yttrium zirconium nitride (YZr2N3) [I4/mmm, no. 139] was studied in DFT-r2SCAN, where its critical temperature Tc (Coulomb pseudopotential μ* = 0.10) equals 11 K and its critical temperature Tc (Coulomb pseudopotential μ* = 0.16) equals 5.8 K.
intermetallic BaRhPdSn2 [P4/nmm, no. 129] was studied in PBEsol with spin–orbit coupling, where its critical temperature Tc (Coulomb pseudopotential μ* = 0.10) equals 0.18 K and its critical temperature Tc (Coulomb pseudopotential μ* = 0.16) equals 0.00 K.
Within DFT-r2SCAN, HfCuSi2 [P4/nmm] is found to have a critical temperature Tc (Coulomb pseudopotential μ* = 0.10) of 0.67 K and a critical temperature Tc (Coulomb pseudopotential μ* = 0.16) of 0.00 K.
Zr2CSb [P6_3/mmc, no. 194] was studied in DFT-r2SCAN, where its critical temperature Tc (Coulomb pseudopotential μ* = 0.10) equals 3.7 K and its critical temperature Tc (Coulomb pseudopotential μ* = 0.16) equals 1.5 K.
intermetallic CaYPt2 [P4/mmm, no. 123] was studied in DFT-r2SCAN, where its critical temperature Tc (Coulomb pseudopotential μ* = 0.10) equals 0.00 K and its critical temperature Tc (Coulomb pseudopotential μ* = 0.16) equals 0.00 K.
Within DFT-r2SCAN, intermetallic CaBe13 [Fm-3c, no. 226] is found to have a critical temperature Tc (Coulomb pseudopotential μ* = 0.10) of 0.00 K and a critical temperature Tc (Coulomb pseudopotential μ* = 0.16) of 0.00 K.
ullmannite-type PdSbS was studied in PBEsol with spin–orbit coupling, where its critical temperature Tc (Coulomb pseudopotential μ* = 0.10) equals 0.69 K and its critical temperature Tc (Coulomb pseudopotential μ* = 0.16) equals 0.00 K.
Within DFT-PBEsol, intermetallic Pd5Al [Pnma, no. 62] is found to have a critical temperature Tc (Coulomb pseudopotential μ* = 0.10) of 0.00 K and a critical temperature Tc (Coulomb pseudopotential μ* = 0.16) of 0.00 K.